Simulation summary

Y3AlO6 (Cmc21), interstitial Cu
functional: the study of a defect (r2SCAN, against HSE06's band edges)
defect's formation energy in mid-gap, under the growth that favours it: 3.16 eV
mid-gap cost of interstitial Cu from its element: 3.16 eV

YSc3O6 (P21/m), interstitial Na
functional: the study of a defect (r2SCAN, against HSE06's band edges)
defect's formation energy in mid-gap, under the growth that favours it: 0.66 eV
interstitial's formation energy in mid-gap, from its element: 0.66 eV

MgCd2Te3 (Cc), interstitial Ag
functional: the study of a defect (r2SCAN+rVV10, against HSE06's band edges)
defect's formation energy in mid-gap, under the growth that favours it: 0.84 eV
interstitial's formation energy in mid-gap, from its element: 0.84 eV

Al3GaSb4 (P-43m, cubic), Si dopant on a Sb site
functional: the study of a defect (r2SCAN+rVV10, against HSE06's band edges)
defect's formation energy in mid-gap, under the growth that favours it: 0.46 eV